crystal; space group; theory; excess of the least direct gap over the band gap by DD-r2SCANH [eV]
LuBiO3; R3c; DD-r2SCANH with spin-orbit coupling; 0.13